Simulation summary

r²SCAN gives cubic perovskite MgAgF$_3$ a bulk modulus B$_0$ of 93 GPa.

r²SCAN predicts that Ba$_5$OS$_4$ (space group I4, #79) has a bulk modulus B$_0$ of 43 GPa.

r²SCAN gives HfNiH3 (space group Cmcm) a bulk modulus B$_0$ of 172 GPa.

r2SCAN+U predicts that SCGO (Cr$_9$Ga$_3$SrO$_{19}$) has a bulk modulus B$_0$ of 203 GPa.

r2SCAN+U gives Mo$_2$La$_2$O$_7$ (space group Pnnm, #58) a bulk modulus B$_0$ of 136 GPa.

r²SCAN gives AuSb (space group Fm-3m) a bulk modulus B$_0$ of 94 GPa.

r²SCAN predicts that NiZrGe (space group Pnma, #62) has a bulk modulus B$_0$ of 163 GPa.

r²SCAN predicts that Ga$_6$Co$_6$Y (space group Immm, #71) has a bulk modulus B$_0$ of 137 GPa.

r²SCAN predicts that orthorhombic Nd3CoGe2 (space group #62) has a bulk modulus B$_0$ of 64 GPa.

r2SCAN+U gives MgCrVP$_2$O$_8$F$_2$ (space group P$\bar{1}$, #2) a bulk modulus B$_0$ of 105 GPa.

r²SCAN predicts that In$_2$CuPS$_2$ (space group I$\bar{4}$m2, #119) has a bulk modulus B$_0$ of 71 GPa.

r2SCAN+D4 gives C2H6Se2 (space group Fdd2) a bulk modulus B$_0$ of 8 GPa.